DFT-r2SCAN gives hydrogen trapped by the aluminum vacancy in tetragonal niobium trialuminide (I4/mmm, no. 139) (the lowest of the inequivalent Al sites, H next to 2 Nb and 2 Al, including the vacancy's formation, H taken from H2 gas, removed Al referred to the pure element) (remark: not checked against measurements; it has a very soft mode at the vacancy, so its vibrations are rough) a solution energy (with zero-point energy) of 2.07 eV.